Simulation summary

When a surface Zn atom (bonded to 4 O, and to N of the adsorbate; 1.1 Å below the adsorbate-free surface's top heavy atom) beside the adsorbed product of the step O-H* + Sn(iPr)(NMe2)3 → O-Sn(iPr)(NMe2)2* + HNMe2 on ZnO(0001) (wurtzite, hydroxylated, 5.6 bridging OH/nm²) (surface coverage 0.92 nm⁻²) is calculated with PBEsol ΔSCF on r2SCAN+rVV10 geometries (remark: its lab check passed, but had no case like this; the slab has an unscreened polarization field; the slab's own field lowers the top's lines by roughly 0.2 eV against the substrate's; its calibration, in a metal, may not carry over; the product may have lower forms), the Zn 2p3/2 core-level binding energy (CLBE, from the surface's pre-adsorption vacuum level, aligned to one measured peak) is 1023.92 eV.